Calculated properties

Formula  Theory  Remark  Adsorption energy from the free atom (negative if bound) [eV]
single Mn adatom on the Cu(100) surface  PBEsol  the same calculation in r2SCAN+rVV10 missed its lab check on metal adatoms  -3.044